Computed values

PBEsol predicts that Ta3FeNi [Cmmm] (1/1 superlattice) has a volume of 15 Å³/atom.
HSEsol gives Ta3Te [Pm-3n] a volume of 18 Å³/atom.
HSE06+D3 predicts that InSH [Pm] has a volume of 23 Å³/atom.
HISS gives CsAlBiH [P3m1] a volume of 30 Å³/atom.
r2SCAN predicts that MgNbFe2 [Fm-3m] (remark: doubtful) has a volume of 15 Å³/atom.
PET-MAD-S 1.6 (machine-learned potential) predicts that ZrTiTe2 [P-6m2] (3/3 superlattice) has a volume of 23 Å³/atom.
r²SCAN+D3(BJ) predicts that Sn4S4Se3Te [P3m1] has a volume of 25 Å³/atom.
PBEsol gives TaNbAu6Zn4 [P4/mmm] (2/2 superlattice) a volume of 16 Å³/atom.